Computed values

h-BN (P63/mmc), Mg on B's site, at the measured lattice, charge +1, spin 1, about C3v symmetry, nucleus: B with 3 N at 1.44 Å, 3.75 Å from the atom with the most spin, mean of 6 alike | HSE06 (remark: in a test radical the isotropic part was over 25% off the all-electron value) | A(¹¹B) principal value (smallest in magnitude): 0.83 MHz | principal ¹¹B hyperfine coupling constant with the second-largest absolute value: 1.05 MHz | principal ¹¹B hyperfine coupling constant with the largest absolute value: 2.38 MHz | core-polarization contribution to the ¹¹B isotropic hyperfine coupling constant: -0.14 MHz